First-principles data

Crystal; System; Functional; Remark; Thermochemical threshold at 0 K [eV]
gas-phase dissociative ionization e⁻ + Pt(CO)3(SMe2) → Pt(CO)3⁺ + Me2S + 2 e⁻; -; B2GP-PLYP-D3(BJ)//ωB97X-D3(BJ); not checked against measurements; 9.30
the gas-phase dissociative ionization e⁻ + AsMe2(SMe) → AsMe2 + SMe⁺ (rearranged) + 2 e⁻; -; CCSD(T)//ωB97X-D3(BJ); not checked against measurements; 10.49
the gas-phase dissociative electron attachment e⁻ + PtF(acac) → PtF + acac⁻; acac: acetylacetonato; r2SCAN-D4//ωB97X-D3(BJ); not checked against measurements; 1.47
TiCl3(AsH3)⁺ + Cl + 2e⁻ channel in electron ionization of gaseous TiCl4(AsH3); -; CCSD(T)//ωB97X-D3(BJ); "not checked against measurements; some of this molecule's thresholds have a large triples correction"; 10.77
the gas-phase dissociative electron attachment e⁻ + As(NEtMe)2(OH) → As(NEtMe)(OH) + NEtMe⁻; -; PBE0-D3(BJ)//ωB97X-D3(BJ); not checked against measurements; 1.94
gas-phase dissociative ionization e⁻ + ReO(NMe2) → ReO + NMe2⁺ (rearranged) + 2 e⁻; -; B2GP-PLYP-D3(BJ)//ωB97X-D3(BJ); "not checked against measurements; a ground state's spin is unsure; lacks the spin-orbit correction"; 9.84
the gas-phase dissociative electron attachment e⁻ + GeH3(hmds) → GeH3 + hmds⁻; hmds: bis(trimethylsilyl)amido; r2SCAN-D4//ωB97X-D3(BJ); not checked against measurements; 1.04
the gas-phase dissociative ionization e⁻ + MoCl5(OSiMe3) → MoCl5 + OSiMe3⁺ (rearranged) + 2 e⁻; -; B2GP-PLYP-D3(BJ)//ωB97X-D3(BJ); not checked against measurements; 8.93
WCl4(NiPr2) + Cl⁻ channel of DEA to gaseous WCl5(NiPr2); -; ωB97M-V//ωB97X-D3(BJ); "not checked against measurements; far from the other functionals"; -1.95
the gas-phase ion-pair formation e⁻ + Hdmae → NMe2⁺ (rearranged) + CH2CH2OH⁻ + e⁻; parent molecule: 2-dimethylaminoethanol; PBE0-D3(BJ)//ωB97X-D3(BJ); not checked against measurements; 8.63
gas-phase dissociative ionization e⁻ + CoCp(CO)(NCMe) → Co(CO)(NCMe)⁺ + Cp + 2 e⁻; NCMe: acetonitrile; PBE0-D3(BJ)//ωB97X-D3(BJ); "not checked against measurements; a ground state's spin is unsure"; 8.29
gas-phase dissociative ionization e⁻ + GaCl2(hmds) → GaCl(hmds)⁺ + Cl + 2 e⁻; hmds: bis(trimethylsilyl)amido; PBE0-D3(BJ)//ωB97X-D3(BJ); not checked against measurements; 10.71